We ran r2SCAN ΔSCF on r2SCAN+rVV10 geometries on a C atom (bonded to 3 H and Al; C-Al 1.97 Å) of intact adsorbed AlMe3 on α-quartz SiO<sub>2</sub>(10-10) bearing 7.6 vicinal Si-OH per nm² (surface coverage 0.76 nm⁻²) (remark: its lab check passed, but had no case like this) and found that its C 1s core-level binding energy (CLBE, from the surface's pre-adsorption vacuum level, aligned to one measured peak) is 288.32 eV.